Calculated properties

[PBE0@PBE] CdS₂Zn (R3m), (112̄0) slab, 8.0-Å-thick slab: E_vac − E_VBM = 7.2 eV
[PBE] CMoTi (P3m1), (112̄0) slab, 4.5-Å-thick slab: nearest-neighbor distance averaged over all atoms = 2.040 angstrom, film thickness measured between the outermost atomic centers = 2.996 angstrom, shortest interatomic distance = 2.006 angstrom
[PBEsol] AlGaO₃ (Cm): V/N = 10 Å³ per atom
[PBEsol] CdMgO₄Zn₂ (Amm2): ΔH_f = -1.6 eV/atom
[r2SCAN+rVV10] MgS₃Te₃Zn₅ (Pm), Li_Zn (site 2 of 5), substituted fraction x = 1/10: computed max. energy gap near E_F = 1.184 eV, computed E_gap (HOMO-LUMO) = 0.000 eV
[PBE] GeO₄Sn (I4₁md), (110) slab, 7.0-Å-thick slab: nearest-neighbor distance averaged over all atoms = 1.908 angstrom, film thickness measured between the outermost atomic centers = 6.726 angstrom, shortest interatomic distance = 1.823 angstrom
[HSE06@PBE] SSe₂TeZn₄ (I4̄2m), (100) slab, 8.5-Å-thick slab: E_vac − E_CBM = 3.8 eV
[r²SCAN] Ni₂Pd (P3̄m1), (101̄0) slab, 4.6-Å-thick slab (remark: doubtful: it includes the strain energy of another functional's geometry): surface energy = 2.0 J m⁻²
[PBE] ClHfI₅Rb₂ (I4mm): computed band gap = 2.1 eV
[PBE] hexagonal yttrium oxysulphide, (112̄0) slab, 7.6-Å-thick slab: surface energy = 1.1 J m⁻²
[PET-OMat-S (machine-learned potential)] Mo₃P₅TaW (P3m1), As_P (site 4 of 5), substituted fraction x = 1/20: substitutional energy = 0.9 eV
[PBE] α-PbO2-type germania, (010) slab, 8.1-Å-thick slab: surface energy = 1.2 J m⁻²